Relaxed structures from a DFT study of an O vacancy near the interface of amorphous HfO2 on amorphous Al2O3

They can include metastable forms and reference structures, such as a clean host or a free molecule. Learned potentials proposed many of the starting structures, and made any amorphous part.

A periodic cell (Al104Hf80O315, charge +2), relaxed in HSE06:
499
Lattice="11 11 0 -11 11 0 0 0 23.3476" pbc="T T T"
Al 3.291 7.161 0.006
Al 3.312 18.159 0.017
O 0.735 4.517 0.124
Hf 0.038 6.554 0.227
O 0.767 15.524 0.152
Hf 0.057 17.557 0.199
Hf 1.181 9.502 0.344
Hf 1.177 20.491 0.341
Hf -6.312 13.32 0.401
Hf 4.705 13.311 0.441
O -1.346 3.065 0.501
O 3.752 5.457 0.499
O -8.611 11.173 0.506
O 2.409 11.172 0.546
O -1.306 14.088 0.517
O 3.76 16.459 0.538
O 7.099 7.232 0.588
O -3.849 7.3 0.602
Hf 8.163 12.805 0.812
Hf -2.833 12.871 0.78
Hf -6.456 9.986 0.926
Hf 4.501 9.995 0.946
Hf 8.056 8.909 1.09
Hf -2.92 8.977 1.092
O -0.936 19.238 1.119
O 1.727 7.597 1.169
O -0.929 8.253 1.152
O 1.734 18.587 1.171
O -6.574 7.827 1.323
O 4.409 7.839 1.303
O 8.569 10.941 1.483
O -2.408 11.021 1.484
O -3.481 15.932 1.518
O 0.966 1.935 1.637
O -3.544 5.026 1.604
O 1.011 12.962 1.692
Hf 5.368 5.868 1.804
O -4.675 9.849 1.801
O 6.299 9.807 1.777
Hf -5.653 5.824 1.873
O -5.939 14.791 1.947
O -0.818 5.642 2.015
O -6.633 12.198 1.967
O 4.397 12.17 2.006
O 5.07 14.765 1.965
O -0.757 16.732 2.034
Hf 0.02 3.753 2.098
Hf 0.106 14.803 2.141
O 0.918 9.829 2.374
O 0.907 20.778 2.363
O 3.455 9.943 2.645
O -7.551 9.954 2.574
O 7.064 12.724 2.638
O -3.981 12.786 2.558
Hf -8.66 11.708 2.666
Hf 2.375 11.736 2.759
O 1.629 4.359 2.994
Hf 2.879 8.021 3.057
Hf -0.339 8.329 3.144
O 1.66 15.407 3.07
Hf 2.904 19.039 3.054
Hf -0.338 19.152 3.106
O 3.857 6.281 3.244
O 8.409 8.957 3.162
O -2.539 9.062 3.175
Hf -2.576 5.277 3.343
Hf -2.601 16.268 3.272
O 3.918 17.326 3.343
Hf 7.347 10.816 3.357
Hf -3.604 10.948 3.364
O -4.331 17.495 3.352
O -1.476 3.47 3.506
O -4.399 6.48 3.523
O -1.443 14.524 3.525
Hf -5.7 13.689 3.616
O 1.174 7.149 3.745
Hf 5.303 13.645 3.673
O 1.254 18.131 3.752
O -7.492 12.76 4.124
O -1.565 6.978 4.192
O 3.51 12.823 4.16
O -1.592 17.906 4.229
O -3.905 3.954 4.333
O -9.813 11.857 4.335
O -3.945 14.953 4.315
O 1.275 11.884 4.44
Hf 2.562 5.152 4.468
O 8.928 11.504 4.455
O -2.006 11.609 4.47
O -6.536 15.279 4.638
O 4.524 15.262 4.607
Hf 2.613 16.205 4.606
Hf -3.506 7.965 4.745
O 6.313 9.648 4.717
O -4.628 9.794 4.735
Hf 7.409 7.829 4.761
O 3.227 8.508 4.947
O -7.717 8.689 4.904
O -0.23 20.061 4.926
O -0.199 9.165 4.976
Hf 8.381 13.462 5.004
Hf -2.543 13.56 5.041
O -4.468 12.522 5.06
O 6.443 12.542 5.16
Hf 10.707 11.012 5.403
O 1.917 3.519 5.536
Hf -0.21 11.126 5.47
Hf -5.269 5.585 5.626
O 1.941 14.553 5.598
O -3.217 6.047 5.723
O 5.643 7.385 5.8
O -3.285 16.951 5.777
O -5.216 7.633 5.888
Hf -8.547 12.554 5.892
Hf -5.241 16.331 5.912
Hf 4.662 9.217 6.02
Hf -6.305 9.334 6.034
O -0.691 1.995 6.124
O -0.806 5.128 6.123
O 1.519 6.068 6.107
Hf -0.348 7.203 6.068
O 4.171 11.205 6.113
Hf 2.659 12.644 6.099
O 1.394 17.102 6.105
Hf -0.391 18.231 6.122
O -2.408 8.642 6.233
O 8.527 8.614 6.213
O -0.725 13.101 6.177
O -0.868 16.156 6.199
O -6.847 11.44 6.34
O 3.854 16.916 6.471
O -9.609 10.974 6.642
O 1.407 11.056 6.827
O -2.802 3.182 6.858
O -2.908 14.23 6.905
Hf 0.749 4.175 7.048
O 4.365 13.783 6.999
O -5.872 14.235 7.048
O 3.976 5.616 7.058
Hf -5.192 12.387 7.061
Hf 0.717 15.187 7.057
Hf 5.659 12.195 7.185
O 0.955 8.233 7.343
Hf -2.506 5.12 7.423
O 9.977 10.611 7.412
O -1.097 10.678 7.406
O 0.999 19.272 7.36
O -4.671 4.99 7.481
O 7.763 11.801 7.454
Hf 7.985 9.822 7.619
Hf -3.031 9.872 7.596
Hf -2.465 16.166 7.572
O 5.935 10.061 7.681
O -5.06 10.157 7.672
O -3.274 11.9 7.724
Hf 2.628 17.998 7.701
O 1.808 2.415 7.784
O -1.344 6.935 7.821
Hf 2.563 6.978 7.827
O 1.625 13.444 7.849
O 3.741 8.672 7.874
O -7.235 8.757 7.862
O -4.513 16.267 7.888
O -1.364 18.034 7.886
Hf -1.545 1.792 8.017
Hf -1.495 12.832 8.111
Hf 0.815 21.073 8.348
O -0.842 3.768 8.386
Hf 0.659 9.977 8.373
O -0.873 14.827 8.429
O 1.507 5.33 8.502
O 1.54 16.399 8.456
Hf 4.944 15.035 8.613
O 3.916 11.767 8.688
Hf -6.195 15.451 8.663
O 6.041 13.345 8.898
O -6.106 12.345 8.951
O -2.634 9.172 9.345
O -8.529 10.873 9.306
O 4.173 16.929 9.296
O 0.049 0.886 9.377
O 8.491 9.275 9.429
Hf 4.328 9.909 9.436
Hf -6.523 10.119 9.356
O 0.013 11.838 9.378
O -2.564 5.467 9.477
O 4.053 6.144 9.552
Hf 2.277 12.672 9.619
O -2.413 16.566 9.62
O 2.142 10.343 9.739
Hf -8.918 12.945 9.741
O 3.239 14.526 9.665
O 3.227 3.699 9.78
Hf -1.524 7.325 9.827
O -2.13 2.16 9.95
O 1.977 7.361 9.936
O -0.083 8.794 9.931
Hf -1.418 18.403 9.907
O 0.193 19.831 9.935
O -5.21 8.556 10.011
O -2.078 13.25 10.012
O 2.328 18.32 10.008
O 5.836 8.461 10.095
Hf 2.261 16.232 10.323
O 5.909 10.937 10.412
O 0.851 3.644 10.544
Hf -1.449 4.013 10.483
Hf 2.048 5.366 10.457
O 0.859 14.792 10.581
O -5.144 14.89 10.551
Hf -1.303 15.081 10.551
O 5.657 14.978 10.744
Hf -6.522 7.266 10.812
O -5.158 10.918 10.756
Hf -5.559 12.868 10.877
Hf 5.654 12.889 10.86
O -0.369 5.986 10.952
O -0.31 17.117 11.045
Hf 4.641 7.21 11.115
O -7.436 9.152 11.078
Hf -3.674 9.594 11.105
Hf 7.298 9.594 11.088
O 3.623 8.965 11.232
O 3.77 12.511 11.25
Hf -0.824 0.827 11.305
Hf -0.764 11.872 11.318
O -7.422 12.589 11.289
Hf 1.495 8.927 11.355
O -2.569 7.819 11.481
O -2.523 18.881 11.527
Hf 1.544 19.86 11.512
O 1.345 12.446 11.574
O 1.205 1.399 11.69
O -2.701 11.284 11.745
O 8.25 11.282 11.789
O -2.771 4.45 11.99
Al -4.503 4.803 12.01
O 6.272 6.399 12.011
O -4.875 6.543 11.974
Al -4.371 15.637 11.987
O 3.271 16.982 12.017
O -0.88 2.713 12.091
O 3.208 6.005 12.069
O -0.004 10.141 12.133
O -0.753 13.707 12.149
O -2.651 15.404 12.061
O -0.03 21.09 12.148
Al 0.947 14.164 12.247
Al 0.822 3.148 12.276
Al -0.258 6.267 12.741
Al 2.788 12.199 12.728
O -4.57 13.115 12.663
O 6.483 13.075 12.698
O 1.094 7.457 12.827
Al -8.32 12.194 12.8
Al -0.19 17.252 12.815
O 1.159 18.454 12.912
O 0.69 4.789 13.039
Al -3.501 7.297 12.959
O 6.842 9.033 12.995
O -4.074 9.069 13.011
Al -3.428 18.28 12.985
O 0.725 15.767 13.112
O -8.877 10.412 13.236
O 2.142 10.466 13.232
Al -2.883 12.335 13.305
Al 8.122 12.341 13.334
O 2.209 2.903 13.387
O 2.289 13.88 13.388
O -1.911 6.288 13.528
O 4.281 11.623 13.644
O -6.775 11.659 13.642
O -1.871 17.298 13.573
Al 2.723 6.635 13.675
O -1.176 11.736 13.681
O 9.835 11.754 13.671
Al 2.829 17.568 13.662
O -4.422 4.614 13.805
O -4.395 15.569 13.803
Al -2.64 4.54 13.941
O -7.396 8.196 13.934
Al 0.347 10.683 13.898
Al 0.317 21.665 13.899
O 3.571 8.199 13.972
Al -2.605 15.528 13.986
Al 5.642 12.541 14.192
Al -5.383 12.56 14.175
O -2.37 2.815 14.29
Al -7.395 10.012 14.269
Al 3.594 10.024 14.271
O -2.377 13.793 14.287
O 4.386 5.88 14.48
O -3.993 11.477 14.474
O 7.033 11.457 14.514
O 4.4 16.876 14.497
Al 1.535 4.082 14.689
O -4.223 7.286 14.731
O 6.782 7.267 14.736
Al -4.144 9.717 14.66
Al 6.84 9.694 14.654
Al 1.536 15.074 14.699
O 0.871 1.183 14.89
Al -0.785 2.114 14.921
O 0.859 12.202 14.909
Al -0.787 13.11 14.908
Al -6.065 7.546 15.016
Al 4.918 7.534 15.03
O 1.942 5.832 15.082
Al -5.579 15.627 15.094
Al 5.418 15.615 15.118
O 1.981 16.823 15.086
O -0.18 9.636 15.22
O -0.199 20.629 15.227
O -0.166 3.816 15.302
O -5.804 9.504 15.267
O 5.189 9.486 15.284
O -0.175 14.813 15.327
O -5.774 13.827 15.355
O 5.248 13.812 15.373
O -2.776 9.182 15.633
O 8.219 9.166 15.623
O -2.586 5.195 15.778
O -7.93 10.793 15.775
O 3.081 10.815 15.78
O -2.581 16.184 15.799
Al -2.799 7.307 15.901
Al -2.796 18.296 15.909
O 2.396 3.182 15.994
O 2.407 14.19 16.005
Al -8.806 12.328 16.05
Al 2.193 12.343 16.05
O -1.029 7.075 16.191
O -1.026 18.066 16.214
O -1.37 12.21 16.317
O 9.638 12.202 16.319
Al -0.776 5.178 16.415
Al -1.673 10.415 16.358
Al 9.312 10.401 16.363
Al -0.763 16.171 16.439
Al 0.043 8.45 16.506
Al 0.045 19.443 16.516
O -6.66 7.376 16.673
O 4.325 7.354 16.683
Al 2.24 6.247 16.826
Al 2.259 17.244 16.822
O -5.153 15.88 16.864
O 5.86 15.883 16.871
Al -6.648 10.321 17.004
Al 4.346 10.321 17.011
O 1.614 7.917 17.149
Al -5.5 13.431 17.129
Al 5.512 13.414 17.149
O 1.622 18.914 17.149
Al -3.355 4.652 17.324
O 0.696 5.496 17.343
O 5.303 11.743 17.309
O -5.715 11.76 17.262
Al -3.373 15.658 17.334
O 7.253 13.846 17.36
O -3.756 13.853 17.356
O 0.719 16.49 17.352
O -3.637 7.176 17.492
O -3.644 18.168 17.493
O -0.648 9.698 17.636
O -2.984 10.972 17.615
O 8.016 10.97 17.615
Al 8.51 12.648 17.567
Al -2.5 12.652 17.56
O -0.661 20.685 17.64
Al 2.529 3.381 17.783
Al -5.373 7.646 17.819
Al 5.619 7.64 17.82
O -8.531 12.542 17.752
O 2.493 12.548 17.755
Al 2.553 14.386 17.793
O -1.433 4.363 17.913
O 3.174 5.179 17.892
O -1.409 15.374 17.94
O 3.201 16.186 17.902
O -5.457 9.368 18.025
O 5.526 9.357 18.029
O -8.03 10.073 18.2
O 2.958 10.075 18.202
Al 4.887 4.993 18.43
O -6.61 14.175 18.391
O 4.417 14.178 18.408
Al 4.916 15.994 18.446
Al 2.111 8.664 18.681
Al -4.099 10.241 18.717
Al 6.875 10.255 18.708
Al 2.126 19.66 18.677
O 1.152 3.546 18.939
Al 0.14 5.053 19.025
O 1.184 14.543 18.957
Al 0.162 16.034 19.031
O -1.873 2.048 19.138
O -3.385 5.122 19.065
O -1.87 13.051 19.125
O -3.379 16.127 19.068
O -5.666 6.595 19.174
O 5.313 6.588 19.167
Al -0.298 10.387 19.235
Al -0.309 21.371 19.238
Al -2.995 6.963 19.278
Al -8.32 11.506 19.252
Al 2.694 11.512 19.254
Al -2.993 17.969 19.276
O -1.27 6.865 19.495
O -3.35 8.85 19.528
O 7.633 8.857 19.515
O -1.274 17.883 19.513
Al -2.189 3.834 19.578
O -10.148 11.628 19.555
O 0.869 11.637 19.567
Al -2.175 14.838 19.577
O 0.675 8.991 19.672
O 0.688 19.987 19.662
O 1.118 6.263 19.942
O 3.055 7.931 19.939
O 3.064 18.922 19.94
O 1.122 17.251 19.957
O -4.291 11.427 20.094
O 6.705 11.433 20.098
Al 0.99 2.305 20.181
Al 1.022 13.31 20.208
O -5.656 15.444 20.241
O -8.257 13 20.275
O 2.774 13 20.285
O 5.368 15.447 20.266
Al 0.001 7.556 20.443
O -1.547 10.788 20.384
O 9.447 10.775 20.394
Al -7.035 14.225 20.366
Al 3.995 14.225 20.387
Al 0.014 18.558 20.438
O -0.744 4.243 20.531
O -7.218 10.647 20.536
O 3.789 10.652 20.537
Al -2.731 12.287 20.522
Al 8.269 12.277 20.539
O -0.725 15.214 20.543
Al 2.685 6.323 20.767
O -3.165 14.047 20.844
Al 2.698 17.314 20.771
O 7.857 14.044 20.88
Al -5.274 6.096 20.985
Al 5.708 6.097 20.965
O -3.729 6.979 21.015
O -3.743 17.977 21.004
O 2.98 4.548 21.105
Al -7.022 8.893 21.142
Al 3.974 8.898 21.138
O 3 15.543 21.123
Al -3.754 8.717 21.237
Al 7.234 8.716 21.222
Al -5.719 11.323 21.24
Al 5.286 11.32 21.258
O -5.94 13.256 21.39
O 5.083 13.264 21.429
O -5.341 9.381 21.567
O 5.654 9.384 21.561
Al -4.624 14.498 21.605
O -6.674 6.975 21.714
O 4.313 6.982 21.705
Al 6.402 14.501 21.654
O 0.456 2.417 21.887
O 0.504 13.42 21.919
Al -1.453 10.646 22.128
Al 9.531 10.61 22.137
O 0.08 19.094 22.147
O 0.049 8.08 22.157
Al -0.647 3.875 22.331
O -2.504 12.038 22.298
O 8.464 11.992 22.317
Al -0.611 14.866 22.349
O -4.613 5.107 22.421
O 1.925 6.358 22.414
O -2.613 9.341 22.442
O 8.382 9.292 22.439
O -4.627 16.099 22.382
O 1.948 17.354 22.418
O -1.572 5.534 22.727
O -1.547 16.535 22.71
O -7.887 8.966 22.781
O 3.094 8.976 22.773
Al 2.496 4.576 22.876
O -10.94 10.946 22.892
O 0.073 10.955 22.901
Al 2.522 15.577 22.894
O -5.838 11.426 23.015
O 5.165 11.417 23.035
Al 1.328 1.561 23.248
O 2.812 2.813 23.204
O 2.838 13.818 23.236
Al -3.233 5.755 23.332
Al 1.364 12.576 23.3
O -4.384 13.738 23.262
O 6.639 13.733 23.316
Al -3.228 16.724 23.275

A periodic cell (Al104Hf80O315, charge +1, net moment 1 μB), relaxed in HSE06:
499
Lattice="11 11 0 -11 11 0 0 0 23.3476" pbc="T T T"
Al 3.313 7.169 0.016
Al 3.318 18.169 0.018
O 0.757 4.524 0.143
Hf 0.051 6.559 0.233
O 0.763 15.526 0.155
Hf 0.05 17.563 0.242
Hf 1.189 9.507 0.345
Hf 1.2 20.518 0.33
Hf -6.3 13.298 0.423
Hf 4.706 13.303 0.434
O -1.324 3.075 0.509
O 3.767 5.462 0.524
O -8.587 11.19 0.512
O 2.412 11.175 0.54
O -1.317 14.077 0.512
O 3.764 16.463 0.532
O -3.852 7.278 0.602
O 7.117 7.255 0.619
Hf 8.172 12.831 0.797
Hf -2.826 12.851 0.796
Hf -6.47 9.997 0.961
Hf 4.513 10.004 0.971
O -0.929 8.244 1.147
Hf 8.059 8.943 1.077
Hf -2.918 8.953 1.078
O 1.74 7.607 1.168
O 1.739 18.625 1.167
O -0.959 19.223 1.152
O -6.572 7.827 1.333
O 4.417 7.833 1.335
O -2.408 10.996 1.479
O 8.587 10.976 1.473
O -3.536 5.002 1.593
O -3.528 15.977 1.576
O 0.996 1.955 1.665
O 1.007 12.953 1.688
Hf 5.359 5.827 1.848
O -4.674 9.828 1.796
O 6.313 9.83 1.795
Hf -5.65 5.82 1.865
O -0.814 5.647 2.013
O -6.598 12.146 1.986
O 4.401 12.15 1.998
O -5.938 14.757 1.96
O 5.064 14.757 1.962
O -0.816 16.642 2.011
Hf 0.051 3.773 2.129
Hf 0.092 14.785 2.151
O 0.861 20.889 2.333
O 0.893 9.85 2.36
O -7.587 9.935 2.611
O -3.935 12.77 2.626
O 7.057 12.753 2.606
O 3.438 9.936 2.656
Hf -8.649 11.728 2.724
Hf 2.365 11.73 2.756
O 1.632 4.398 3.048
Hf 2.889 8.003 3.066
Hf -0.337 8.333 3.147
O 1.635 15.434 3.078
Hf 2.895 19.003 3.063
Hf -0.35 19.367 3.14
O -2.543 9.034 3.163
O 8.432 9.028 3.164
Hf -2.573 5.272 3.333
O 3.886 6.274 3.309
Hf -2.554 16.275 3.305
O 3.898 17.281 3.322
Hf -3.601 10.892 3.359
Hf 7.379 10.884 3.369
O -1.46 3.487 3.523
O -4.4 6.468 3.512
O -1.455 14.496 3.525
O -4.389 17.447 3.494
O 1.176 7.174 3.724
Hf -5.689 13.649 3.66
Hf 5.305 13.634 3.665
O 1.169 18.235 3.718
O -7.48 12.798 4.134
O 3.501 12.826 4.143
O -1.569 6.965 4.192
O -1.576 17.97 4.181
O -3.904 3.957 4.334
O -9.738 11.877 4.414
O 1.277 11.861 4.444
O -3.915 14.973 4.352
O -2.036 11.561 4.494
O 8.97 11.563 4.47
Hf 2.59 5.138 4.555
O 4.533 15.236 4.62
O -6.491 15.255 4.612
Hf 2.638 16.153 4.623
Hf 7.47 7.918 4.74
O 6.346 9.716 4.716
O -4.629 9.755 4.725
Hf -3.506 7.939 4.753
O -7.732 8.561 4.932
O 3.244 8.482 4.959
O -0.218 9.153 4.979
Hf -2.577 13.517 5.04
Hf 8.392 13.501 5.041
O -0.243 20.166 4.982
O 6.464 12.543 5.14
O -4.528 12.562 5.173
Hf -0.219 11.112 5.478
Hf 10.771 11.117 5.469
O 1.906 3.51 5.56
Hf -5.26 5.557 5.648
O 1.932 14.519 5.587
O -3.221 6.03 5.738
Hf -5.21 16.507 5.654
O 5.733 7.516 5.845
O -3.219 17.036 5.762
O -5.199 7.591 5.898
Hf -6.323 9.277 6.033
Hf 4.659 9.256 6.019
Hf -8.387 12.62 6.044
O -0.861 5.109 6.14
O 1.444 6.066 6.087
Hf -0.404 7.188 6.085
O 4.177 11.233 6.091
Hf 2.641 12.624 6.097
O -0.883 16.108 6.141
O 1.377 17.074 6.061
Hf -0.41 18.203 6.078
O -0.69 2.077 6.182
O -2.416 8.624 6.248
O 8.555 8.623 6.227
O -6.837 11.273 6.198
O -0.708 13.07 6.16
O 3.844 16.892 6.467
O 3.947 5.625 6.804
O -9.577 11.033 6.775
O 1.407 11.025 6.826
O -2.85 3.182 6.896
O -2.848 14.166 6.904
Hf 0.684 4.11 7.038
O -6.624 13.813 6.969
O 4.365 13.793 7.01
Hf 0.693 15.157 7.04
Hf 5.65 12.213 7.195
Hf -5.335 12.278 7.165
O 0.934 8.216 7.339
O 0.969 19.241 7.319
O 9.933 10.643 7.417
O -1.116 10.67 7.409
O -4.691 4.992 7.513
Hf -2.532 5.117 7.465
O 7.739 11.82 7.486
Hf -2.496 16.115 7.501
Hf 7.957 9.838 7.606
Hf -3.069 9.869 7.6
O -4.615 15.94 7.551
O -5.101 10.136 7.677
O 5.909 10.082 7.68
O -3.32 11.88 7.728
Hf 2.598 17.986 7.672
O 1.694 2.405 7.848
O -1.365 6.919 7.85
Hf 2.543 6.957 7.758
O 3.736 8.652 7.85
O 1.628 13.428 7.835
O -1.36 17.966 7.847
O -7.263 8.729 7.859
Hf -1.568 1.798 8.074
Hf -1.542 12.814 8.088
O -0.895 3.795 8.427
O 1.607 5.23 8.426
Hf 0.641 9.963 8.376
O -0.882 14.818 8.409
Hf -6.318 15.298 8.386
O 1.534 16.378 8.423
Hf 0.707 20.993 8.361
Hf 4.926 15.024 8.642
O 3.895 11.749 8.672
O -6.78 12.025 8.913
O 6.02 13.329 8.927
O 4.167 16.902 9.316
O 0.002 0.849 9.392
O 4.057 6.024 9.395
O -2.643 9.182 9.35
O 8.448 9.256 9.398
Hf 4.314 9.885 9.424
Hf -6.637 10.004 9.431
O 0.035 11.821 9.368
O -2.612 5.478 9.515
O -2.519 16.515 9.539
O -8.774 10.515 9.636
Hf 2.262 12.655 9.611
O 2.143 10.305 9.737
Hf -8.843 12.771 9.728
O 3.211 14.518 9.668
O 3.322 3.542 9.767
Hf -1.564 7.323 9.855
O 1.99 7.276 9.88
O -0.072 8.749 9.923
Hf -1.498 18.353 9.867
O 0.082 19.725 9.912
O -2.153 2.174 9.983
O 5.844 8.435 10.039
O -5.213 8.527 10.042
O -2.063 13.214 9.999
O 2.313 18.331 9.96
Hf 2.238 16.239 10.301
Hf 2.158 5.266 10.371
O 5.87 10.91 10.432
O 0.902 3.653 10.536
Hf -1.446 4.039 10.514
O -5.068 11.026 10.47
O -5.196 14.978 10.538
Hf -1.345 15.068 10.526
Hf -5.641 12.97 10.634
O 0.834 14.804 10.565
O 5.637 14.96 10.776
Hf -6.484 7.195 10.858
Hf 5.648 12.867 10.882
O -0.439 5.985 10.976
Hf 4.668 7.109 10.968
O -0.4 17.074 11.01
Hf -3.718 9.635 11.082
Hf 7.286 9.586 11.084
O 3.629 8.862 11.182
O -7.368 9.046 11.208
O 3.758 12.502 11.244
Hf -0.827 0.843 11.312
Hf 1.502 8.864 11.322
Hf -0.759 11.859 11.304
O -7.404 12.516 11.332
Hf 1.543 19.907 11.4
O -2.592 7.864 11.499
O -2.574 18.858 11.499
O 1.336 12.454 11.568
O 1.211 1.403 11.683
O -2.696 11.279 11.738
O 8.232 11.279 11.784
O -2.779 4.433 12.02
Al -4.506 4.763 12.045
O 3.227 5.991 12.014
O 6.242 6.39 12.007
O -4.864 6.507 11.999
O -2.673 15.412 12.041
Al -4.409 15.6 11.98
O 3.248 16.961 12.014
O -0.856 2.734 12.093
O 0.019 10.123 12.109
O -0.771 13.707 12.125
O -0.04 21.097 12.112
Al 0.926 14.177 12.228
Al 0.854 3.157 12.255
O -4.639 13.139 12.522
Al -0.258 6.253 12.748
Al 2.775 12.203 12.726
O 6.479 13.075 12.715
O 1.104 7.435 12.813
Al -8.323 12.189 12.815
Al -0.211 17.269 12.771
O 1.145 18.463 12.826
Al -3.512 7.32 12.961
O 6.843 9.037 12.993
O -4.151 9.087 12.989
Al -3.463 18.269 12.971
O 0.681 4.78 13.062
O 0.701 15.78 13.096
O -8.894 10.408 13.234
O 2.146 10.477 13.233
Al -2.9 12.358 13.242
Al 8.115 12.33 13.342
O 2.22 2.908 13.389
O 2.267 13.891 13.378
O -1.919 6.296 13.536
Al 2.736 6.622 13.639
O 4.278 11.628 13.639
O -1.888 17.31 13.559
Al 2.783 17.589 13.643
O -6.807 11.649 13.687
O -1.176 11.737 13.654
O 9.832 11.749 13.662
O -4.432 4.585 13.837
O -4.397 15.57 13.802
Al 0.345 10.676 13.876
Al 0.319 21.651 13.876
Al -2.643 4.538 13.959
O -7.43 8.187 13.979
O 3.54 8.204 13.992
Al -2.61 15.537 13.961
Al -5.41 12.606 14.059
Al 5.637 12.536 14.204
O -2.389 13.796 14.248
O -2.368 2.807 14.292
Al -7.422 10.005 14.279
Al 3.585 10.026 14.273
O -4.026 11.517 14.402
O 4.383 5.879 14.454
O 7.026 11.449 14.524
O 4.379 16.864 14.495
Al -4.177 9.762 14.631
Al 1.53 4.082 14.686
O -4.233 7.281 14.722
O 6.765 7.274 14.734
Al 6.834 9.682 14.655
Al 1.517 15.085 14.682
O 0.871 1.181 14.878
Al -0.777 2.113 14.91
O 0.85 12.199 14.902
Al -0.801 13.107 14.88
Al -6.081 7.535 15.017
Al 4.897 7.533 15.018
O 1.953 5.832 15.071
Al -5.588 15.624 15.081
Al 5.392 15.604 15.13
O 1.952 16.838 15.075
O -0.185 9.636 15.207
O -0.205 20.626 15.215
O -0.167 3.813 15.317
O -5.815 9.506 15.279
O 5.181 9.487 15.287
O -5.777 13.823 15.322
O -0.191 14.811 15.314
O 5.23 13.791 15.398
O -2.798 9.206 15.593
O 8.216 9.161 15.624
O -2.582 5.189 15.785
O -7.96 10.77 15.795
O 3.091 10.836 15.782
O -2.583 16.189 15.789
Al -2.809 7.324 15.884
Al -2.8 18.29 15.895
O 2.392 3.178 15.994
Al -8.812 12.322 16.047
Al 2.182 12.354 16.041
O 2.388 14.202 15.996
O -1.04 7.086 16.192
O -1.03 18.068 16.213
Al -1.68 10.418 16.335
O -1.386 12.214 16.295
O 9.644 12.201 16.312
Al -0.773 5.181 16.419
Al 9.313 10.402 16.354
Al -0.767 16.172 16.43
Al 0.043 8.454 16.499
Al 0.043 19.445 16.509
O 4.308 7.337 16.674
O -6.669 7.363 16.677
Al 2.257 6.253 16.811
Al 2.256 17.249 16.811
O -5.161 15.882 16.851
O 5.854 15.883 16.874
Al -6.657 10.316 17.003
Al 4.341 10.32 17.014
O 1.613 7.922 17.147
Al -5.505 13.418 17.097
Al 5.511 13.4 17.171
O 1.616 18.915 17.154
Al -3.362 4.653 17.322
O 0.702 5.509 17.341
O -5.72 11.751 17.29
O -3.763 13.854 17.333
Al -3.381 15.66 17.32
O 0.716 16.49 17.347
O 5.318 11.725 17.368
O 7.252 13.845 17.364
O -3.64 7.185 17.48
Al -2.508 12.655 17.546
O -3.651 18.159 17.482
O -0.655 9.707 17.622
O -2.992 10.975 17.599
O 8.015 10.976 17.604
Al 8.518 12.651 17.559
O -0.652 20.694 17.634
O 2.49 12.557 17.748
Al 2.534 3.378 17.78
Al -5.378 7.644 17.814
Al 5.608 7.622 17.807
O -8.532 12.54 17.752
Al 2.54 14.395 17.784
O -1.422 4.369 17.921
O 3.174 5.174 17.89
O -1.413 15.378 17.936
O 3.193 16.184 17.892
O 5.513 9.337 18.02
O -5.468 9.361 18.031
O -8.034 10.069 18.215
O 2.95 10.078 18.2
Al 4.889 4.981 18.424
O -6.598 14.172 18.384
O 4.409 14.179 18.411
Al 4.906 15.995 18.443
Al 2.109 8.663 18.681
Al -4.113 10.253 18.702
Al 6.851 10.271 18.681
Al 2.115 19.658 18.686
O 1.16 3.548 18.942
Al 0.148 5.053 19.022
O 1.175 14.548 18.956
Al 0.154 16.042 19.028
O -1.865 2.049 19.13
O -3.381 5.129 19.058
O -1.887 13.056 19.115
O -3.387 16.126 19.059
O -5.674 6.595 19.169
O 5.304 6.577 19.161
Al -0.306 10.39 19.225
Al 2.687 11.517 19.248
Al -0.306 21.378 19.235
Al -2.988 6.971 19.263
Al -8.315 11.508 19.254
Al -2.996 17.976 19.262
O -1.266 6.867 19.497
O -3.336 8.865 19.506
O 7.634 8.873 19.488
O -1.278 17.883 19.513
Al -2.183 3.838 19.574
O -10.142 11.632 19.566
O 0.86 11.643 19.556
Al -2.183 14.842 19.575
O 0.667 8.992 19.664
O 0.676 19.986 19.672
O 3.051 7.936 19.947
O 1.122 6.259 19.954
O 1.115 17.254 19.964
O 3.055 18.925 19.951
O -4.291 11.433 20.09
O 6.702 11.436 20.092
Al 1.002 2.312 20.19
Al 1.012 13.315 20.205
O -8.244 13.005 20.275
O 2.763 13.003 20.284
O -5.644 15.439 20.253
O 5.358 15.451 20.264
Al 0.006 7.556 20.445
O -1.546 10.798 20.383
O 9.447 10.78 20.387
Al -7.02 14.224 20.377
Al 3.983 14.228 20.387
O -0.738 4.232 20.538
O -7.217 10.654 20.545
O 3.782 10.656 20.535
Al -2.734 12.29 20.522
Al 8.266 12.28 20.524
O -0.734 15.219 20.543
Al 0.003 18.556 20.454
Al 2.693 6.323 20.775
Al 2.69 17.32 20.782
O -3.159 14.048 20.856
O 7.839 14.043 20.852
Al -5.272 6.104 20.976
Al 5.719 6.097 20.964
O -3.729 6.99 20.993
O -3.746 17.997 20.984
O 2.992 4.548 21.117
Al -7.014 8.898 21.139
Al 3.978 8.903 21.141
O 2.991 15.547 21.126
Al -3.744 8.726 21.211
Al 7.241 8.735 21.195
Al -5.711 11.317 21.247
Al 5.283 11.32 21.252
O -5.932 13.258 21.417
O 5.072 13.264 21.424
O -5.33 9.384 21.535
O 5.66 9.39 21.542
Al -4.613 14.502 21.629
Al 6.394 14.504 21.638
O -6.671 6.979 21.715
O 4.324 6.981 21.709
O 0.487 2.429 21.903
O 0.498 13.426 21.918
Al -1.452 10.646 22.126
Al 9.539 10.628 22.129
O 0.065 8.08 22.157
O 0.069 19.089 22.166
Al -0.623 3.88 22.343
O -2.515 12.029 22.304
O 8.479 12.015 22.303
O -4.598 5.111 22.403
O 1.946 6.36 22.426
O -2.606 9.33 22.431
O 8.379 9.315 22.43
Al -0.617 14.877 22.353
O -4.601 16.11 22.391
O 1.947 17.362 22.432
O -1.556 5.537 22.726
O -1.553 16.543 22.724
O -7.867 8.98 22.784
O 3.119 8.979 22.785
Al 2.515 4.583 22.889
O -10.929 10.955 22.881
O 0.076 10.955 22.893
Al 2.516 15.582 22.899
O -5.819 11.407 23.025
O 5.167 11.411 23.03
O -8.166 13.823 23.226
O 2.838 13.82 23.238
Al 1.356 1.583 23.273
Al -3.222 5.739 23.33
Al 1.363 12.578 23.295
O -4.374 13.741 23.294
O 6.634 13.739 23.298
Al -3.224 16.734 23.32
